First-principles data

Crystal & Case & Functional & Remark & Result \\
\hline
dissociation of adsorbed TiI4 into TiI3* and I* on Al-terminated Al3Ti(110) & - & r²SCAN+rVV10//rev-vdW-DF2 & the same calculation in rev-vdW-DF2 missed its lab check; may include the slab's own magnetism & activation barrier from the adsorbed reactant 0.04 eV; energy of the transition state relative to the gas-phase reactant -2.63 eV \\
reaction Ta((CH3)3CNH)(NH3)* → Ta((CH3)3CNH)(NH2)* + H* on N-terminated ε-TaN(10-11) & - & r²SCAN+rVV10//rev-vdW-DF2 & the same calculation in rev-vdW-DF2 missed its lab check; the barrier may be too low, as DFT didn't follow the whole path & activation barrier from the adsorbed reactant 0.52 eV \\
the reaction Sc(Me-amd)(Cp)* → Sc(Me-amd)* + (Cp)* on Al/Sc-terminated Al3Sc(111) & Me-amd: N,N'-dimethylacetamidinate & optB88-vdW//rev-vdW-DF2 & the same calculation in rev-vdW-DF2 missed its lab check; DFT didn't follow the whole path & activation barrier from the adsorbed reactant 1.50 eV \\
elementary step SiHCl* + * → SiCl* + H* on Mo$_3$Si(110) with Si termination & - & r²SCAN+rVV10//rev-vdW-DF2 & the same calculation in rev-vdW-DF2 missed its lab check; the top lies below the separated reactants or products & activation barrier from the adsorbed reactant 0.16 eV \\
the reaction CHCHCHCHC* → CHCHCHC* + CH* on Ru/Si-terminated CsCl-type RuSi(110) & - & r²SCAN+rVV10//rev-vdW-DF2 & the same calculation in rev-vdW-DF2 missed its lab check; the surface itself rearranges & activation barrier from the adsorbed reactant 1.22 eV \\
elementary step TaCl$_4$* + * → TaCl$_3$* + Cl* on TaSi$_2$(10$\bar{1}$2) with Si termination & - & optB88-vdW//rev-vdW-DF2 & the same calculation in rev-vdW-DF2 missed its lab check; the top lies below the separated reactants or products & activation barrier from the adsorbed reactant -0.01 eV \\
reaction Mo((CH3)3CNH)(NH)* → Mo((CH3)3CNH)N* + H* on Mo/N-terminated β-Mo2N(001) & - & RPBE//rev-vdW-DF2 & - & activation barrier from the adsorbed reactant 1.17 eV \\
the reaction WF6* → WF5* + F* on Si-terminated tetragonal WSi2(112) & - & RPBE//rev-vdW-DF2 & the saddle is mainly another motion than the bond's breaking & activation barrier from the adsorbed reactant 0.29 eV; energy of the transition state relative to the gas-phase reactant 0.02 eV \\
reaction Al(CH3CH(CH2)CH3)2* → Al(CH3CH(CH2)CH3)* + CH3CH(CH2)CH3* on Al-terminated θ-CuAl2(001) & - & RPBE//rev-vdW-DF2 & - & activation barrier from the adsorbed reactant 0.18 eV \\
reaction Ni(EtCp)2* → Ni(cyclo[C(CHCH3)CHCHCHCH])(EtCp)* + H* on Al/Ni-terminated NiAl(110) precovered with 12.2 Al per nm² & periodic surface cell of 1.64 square nanometres & r²SCAN+rVV10//rev-vdW-DF2 & the same calculation in rev-vdW-DF2 missed its lab check on clean surfaces' barriers & activation barrier from the adsorbed reactant 1.04 eV; energy of the transition state relative to the gas-phase reactant -0.33 eV \\
MoO(acac)* → MoO* + acac* on Mo(111) & acac: acetylacetonate & optB88-vdW//rev-vdW-DF2 & the same calculation in rev-vdW-DF2 missed its lab check; only an estimate, as no saddle converged & activation barrier from the adsorbed reactant 0.99 eV \\
the reaction Al(CH3)3Cl* → Al(CH3)3* + Cl* on Co(0001) & - & r²SCAN+rVV10//rev-vdW-DF2 & the same calculation in rev-vdW-DF2 missed its lab check; a bond is so stretched that an adsorbate may be little more than its pieces; only an estimate, as no saddle converged; a reactant or product has no intact minimum & activation barrier from the adsorbed reactant 0.23 eV \\
elementary step AlH$_3$I* + * → AlH$_3$* + I* on Al$_3$Ta(110) with Al termination & - & rev-vdW-DF2 & this method missed its lab check & activation barrier from the adsorbed reactant 0.13 eV \\
Al(CH$_3$)F$_2$* decomposition to AlF$_2$* + CH$_3$* on an Al-terminated γ-TiAl(110) slab & - & rev-vdW-DF2 & this method missed its lab check; only an estimate, as no saddle converged & activation barrier from the adsorbed reactant 0.80 eV; energy of the transition state relative to the gas-phase reactant -1.09 eV \\
Rh(CO)* ⟶ Rh* + CO* dissociation on the mixed Al/Rh-terminated (110) facet of RhAl & - & r²SCAN+rVV10//rev-vdW-DF2 & the same calculation in rev-vdW-DF2 missed its lab check & activation barrier from the adsorbed reactant 0.38 eV \\
RhCl(PF3)2* → RhCl(PF3)* + PF3* on CH3/Rh(111) (CH3 precoverage = 6.4 nm⁻²) & 1.57 nm² cell & RPBE//rev-vdW-DF2 & the barrier may be too high, as the path starts above the reactants' lowest state & activation barrier from the adsorbed reactant 0.97 eV; energy of the transition state relative to the gas-phase reactant 0.46 eV; energy of the transition state less that on the clean surface, both relative to the gas 1.87 eV \\
cleavage of hydrogen from surface-bound SiHCl$_2$, with SiCl$_2$ and H both staying adsorbed, on tetragonal MoSi$_2$(112) terminated by silicon & - & optB88-vdW//rev-vdW-DF2 & the same calculation in rev-vdW-DF2 missed its lab check & activation barrier from the adsorbed reactant 0.67 eV \\
the reaction BC* → B* + C* on Si-terminated CoSi2(111) & - & RPBE//rev-vdW-DF2 & - & activation barrier from the adsorbed reactant 1.53 eV \\
CH$_2$CCH(a) → CHCCH(a) + H(a) on the Ru(10$\bar{1}$1) facet & - & rev-vdW-DF2 & this method missed its lab check & activation barrier from the adsorbed reactant 0.35 eV \\
reaction Co(PF3)* → Co* + PF3* on Co/Si-terminated CoSi(100) precovered with 15.4 Si per nm² & periodic surface cell of 1.17 square nanometres & rev-vdW-DF2 & this method missed its lab check on clean surfaces' barriers; the surface itself rearranges; the layer rearranges into a higher form than its reference, and a lower one may exist; the barrier may be too high, as the path starts above the reactants' lowest state & activation barrier from the adsorbed reactant 0.94 eV; reverse activation barrier from the separately adsorbed products 0.43 eV \\
Ti(NH)F$_2$* dissociation to Ti(NH)F* + F* on the TiN(100) surface exposing both N and Ti & - & RPBE//rev-vdW-DF2 & - & activation barrier from the adsorbed reactant 1.66 eV \\
SiCl(CH$_3$)$_3$* → SiCl(CH$_3$)$_2$* + CH$_3$* on Ir(111) & - & optB88-vdW//rev-vdW-DF2 & the same calculation in rev-vdW-DF2 missed its lab check; a lower path, on which other bonds change too, may exist & activation barrier from the adsorbed reactant 1.42 eV; energy of the transition state relative to the gas-phase reactant 0.71 eV \\
fragmentation of adsorbed SiCl$_3$N(CH$_3$)$_2$ into N(CH$_3$)$_2$ and SiCl$_3$ adspecies on Si-terminated NbSi$_2$(10$\bar{1}$2) & - & optB88-vdW//rev-vdW-DF2 & the same calculation in rev-vdW-DF2 missed its lab check & activation barrier from the adsorbed reactant 1.22 eV; energy of the transition state relative to the gas-phase reactant 0.39 eV \\
HCO(a) → CH(a) + O(a) on the Cu(111) facet & - & rev-vdW-DF2 & this method missed its lab check & activation barrier from the adsorbed reactant 1.52 eV \\
the reaction Al(N(CH3)2)2F* → Al(N(CH3)2)2* + F* on Al/Co-terminated CoAl(110) & - & r²SCAN+rVV10//rev-vdW-DF2 & the same calculation in rev-vdW-DF2 missed its lab check; the slab's lower magnetic state isn't used; the top lies below the separated reactants or products & activation barrier from the adsorbed reactant 0.67 eV; energy of the transition state relative to the gas-phase reactant -2.03 eV \\
the reaction Pt(acac)2* → Pt(CH3C(O)CHC(CH2)O)(acac)* + H* on Si-terminated PtSi(011) (axes b < a < c) & acac: acetylacetonate & r²SCAN+rVV10//rev-vdW-DF2 & the same calculation in rev-vdW-DF2 missed its lab check & activation barrier from the adsorbed reactant 0.92 eV; energy of the transition state relative to the gas-phase reactant -1.69 eV \\
reaction HMe-amd* → Me-amd* + H* on Sc/Si-terminated ScSi(010) (axes c < a < b) & HMe-amd: N,N'-dimethylacetamidine, Me-amd: N,N'-dimethylacetamidinate & optB88-vdW//rev-vdW-DF2 & the same calculation in rev-vdW-DF2 missed its lab check; the program warned about an electronic state & activation barrier from the adsorbed reactant 0.43 eV; energy of the transition state relative to the gas-phase reactant -1.38 eV \\
cyclo[CCCHCHCHCH](ads) → cyclo[CCCCHCHCH](ads) + H(ads) over Al-terminated RuAl (100) & - & RPBE//rev-vdW-DF2 & - & activation barrier from the adsorbed reactant 2.02 eV \\
elementary step SiClF$_3$* + * → SiF$_3$* + Cl* on Mo$_5$Si$_3$(110) with Si termination & - & rev-vdW-DF2 & this method missed its lab check & activation barrier from the adsorbed reactant 0.49 eV; energy of the transition state relative to the gas-phase reactant 0.22 eV \\
reaction Ir(acac)2* → Ir(acac)* + acac* on Si-terminated IrSi(011) (axes b < a < c) & acac: acetylacetonate & optB88-vdW//rev-vdW-DF2 & the same calculation in rev-vdW-DF2 missed its lab check & activation barrier from the adsorbed reactant 0.46 eV \\
reaction CH$_3$CHCH$_2$(a) → CH$_3$CCH$_2$(a) + H(a) on δ-Ni$_2$Si(100), Ni termination, b < a < c axis convention & - & r²SCAN+rVV10//rev-vdW-DF2 & the same calculation in rev-vdW-DF2 missed its lab check & activation barrier from the adsorbed reactant 0.95 eV; energy of the transition state relative to the gas-phase reactant -0.60 eV \\
reaction Ti(N(CH3)2)2Cl* → Ti(N(CH3)2)2* + Cl* on Si-terminated C49-TiSi2(021) (axes a < c < b) & - & r²SCAN+rVV10//rev-vdW-DF2 & the same calculation in rev-vdW-DF2 missed its lab check & activation barrier from the adsorbed reactant 0.62 eV \\